Calculated properties

NH2/NH-terminated amorphous Si3N4 (4.3 NH2/nm², 4.3 NH/nm²), reaction N-H* + HfCl4 → N-HfCl3* + HCl at a full inhibitor layer of acetylacetone (enol) (bound by Hacac + NH2* → C5H7O2* + NH3; 3.4 per nm²), 1.16 nm² cell, gas at 10 Pa
functional: transition-state theory on HSE06-D3(BJ)//r²SCAN+rVV10
remark: not checked against measurements; an unconfirmed saddle; its edge-sharing tetrahedra may be unusually reactive; one patch of a glass that a learned potential made; the slab has a lower form; with estimated vibrations
activation energy of the reaction from the adsorbed state, from the local Arrhenius slope at 250 °C: 2.95 eV
decadic logarithm of the rate coefficient in s⁻¹ for reaction out of the adsorbed state at 250 °C: -15.3
log10 of the reaction probability per surface collision at 250 °C: -19.8

OH-terminated amorphous SiO2 (4.1 OH nm⁻²), reaction O-H* + HfCp(OMe)3 → O-Hf(C5H5)(OMe)2* + MeOH (HfCp(OMe)3 = (cyclopentadienyl)trimethoxohafnium) at a full inhibitor layer of bis(dimethylamino)dimethylsilane (bound by SiMe2(NMe2)2 + H* → SiC4H12N* + C2H7N; 2.1 per nm²), less one molecule per cell,, 1.45 nm² cell, gas at 10 Pa
functional: transition-state theory on r²SCAN+rVV10
remark: not checked against measurements; one patch of a glass that a learned potential made; the reference layer relaxed to a lower form; the slab has a lower form; with estimated vibrations
activation energy of the reaction from the adsorbed state, from the local Arrhenius slope at 250 °C: 0.19 eV
log10 A (s⁻¹), reaction from the adsorbed state, 250 °C: 9.1
decadic logarithm of the rate coefficient in s⁻¹ for reaction out of the adsorbed state at 250 °C: 7.3
log10 of the reverse rate constant in s⁻¹ at 250 °C: 10.1
log10 of the reaction probability per surface collision at 250 °C: -3.6

clean W(110) surface, reaction Hf(NMe2)4 → C8H23HfN4* + H* (by C-H scission; Hf(NMe2)4 = tetrakis(dimethylamido)hafnium) at a full inhibitor layer of hexanethiol (bound by HexSH → C6H13S* + ½ H2; 6.1 per nm²), less one molecule per cell,, 1.48 nm² cell, gas at 10 Pa
functional: transition-state theory on r²SCAN+rVV10
remark: not checked against measurements; from a constrained structure, not a true saddle; the inhibitors move aside, over an unknown barrier; the reference layer relaxed to a lower form; with estimated vibrations
activation energy of the reaction from the adsorbed state, from the local Arrhenius slope at 250 °C: 5.52 eV
log10 A (s⁻¹), reaction from the adsorbed state, 250 °C: 8.5
decadic logarithm of the rate coefficient in s⁻¹ for reaction out of the adsorbed state at 250 °C: -44.7
log10 of the reaction probability per surface collision at 250 °C: -57.6

clean Ru(0001) surface, reaction Ru(EtCp)(NC4H4) → C11H12NRu* + H* (by C-H scission; Ru(EtCp)(NC4H4) = (ethylcyclopentadienyl)(pyrrolyl)ruthenium) at a full inhibitor layer of aniline (bound by aniline → C6H6N* + ½ H2; 1.9 per nm²), 1.57 nm² cell, gas at 10 Pa
functional: transition-state theory on optB88-vdW//r²SCAN+rVV10
remark: not checked against measurements; a spectator ligand has slipped on or left its metal; the inhibitors move aside, over an unknown barrier; with estimated vibrations
activation energy of the reaction from the adsorbed state, from the local Arrhenius slope at 250 °C: 0.92 eV
decadic logarithm of the rate coefficient in s⁻¹ for reaction out of the adsorbed state at 250 °C: 4.2
log10 of the reaction probability per surface collision at 250 °C: 0.0

clean Cu(111) surface, reaction [CH3O3S]* + Ru(tmm)(CO)3 → [CH3O3S]Ru(tmm)(CO)2* + CO (Ru(tmm)(CO)3 = tricarbonyl(trimethylenemethane)ruthenium) at a full inhibitor layer of methanesulfonic acid (bound by MeSO3H → CH3SO3* + ½ H2; 5.4 per nm²), less one molecule per cell,, 1.48 nm² cell, gas at 10 Pa
functional: transition-state theory on rev-vdW-DF2//r²SCAN+rVV10
remark: not checked against measurements; the reference layer relaxed to a lower form; with estimated vibrations
activation energy of the reaction from the adsorbed state, from the local Arrhenius slope at 250 °C: 1.67 eV
decadic logarithm of the rate coefficient in s⁻¹ for reaction out of the adsorbed state at 250 °C: -3.0
log10 of the reverse rate constant in s⁻¹ at 250 °C: 7.9
Arrhenius desorption energy E_des of the gaseous product, T = 250 °C: 0.29 eV
common logarithm of k_des in s⁻¹ for the volatile product at 250 °C: 11.2
log10 of the reaction probability per surface collision at 250 °C: -17.4

pristine (100) surface of TiN, reaction MoO2Br2 → MoO2Br* + Br* at a full inhibitor layer of bis(dimethylamino)dimethylsilane (bound by SiMe2(NMe2)2 → SiC4H12N* + C2H6N*; 1.1 per nm²), 1.78 nm² cell, gas at 10 Pa
functional: transition-state theory on rev-vdW-DF2//r²SCAN+rVV10
remark: not checked against measurements; from a constrained structure, not a true saddle; with estimated vibrations
activation energy of the reaction from the adsorbed state, from the local Arrhenius slope at 400 °C: 0.36 eV
decadic logarithm of the rate coefficient in s⁻¹ for reaction out of the adsorbed state at 400 °C: 10.5
log10 of the reverse rate constant in s⁻¹ at 400 °C: 8.3
lg(rf / s⁻¹) per site, reverse reaction excluded, T = 400 °C: 4.1

OH-terminated amorphous Al2O3 (7.2 OH nm⁻²), reaction Mo(MeCp)(CO)2(NO) → Mo(MeCp)(CO)(NO)* + CO (Mo(MeCp)(CO)2(NO) = dicarbonyl(methylcyclopentadienyl)(nitrosyl)molybdenum) at a full inhibitor layer of (dimethylamino)trimethylsilane (bound by SiMe3(NMe2) + H* → SiC3H9* + C2H7N; 2.7 per nm²), less one molecule per cell,, 1.11 nm² cell, gas at 10 Pa
functional: transition-state theory on HSE06-D3(BJ)//r²SCAN+rVV10
remark: not checked against measurements; from a constrained structure, not a true saddle; one patch of a glass that a learned potential made; the slab has a lower form; the true top may be higher; with estimated vibrations
activation energy of the reaction from the adsorbed state, from the local Arrhenius slope at 250 °C: 0.90 eV
decadic logarithm of the rate coefficient in s⁻¹ for reaction out of the adsorbed state at 250 °C: 4.4
log10 of the reverse rate constant in s⁻¹ at 250 °C: 5.4
log10 of the reaction probability per surface collision at 250 °C: -6.8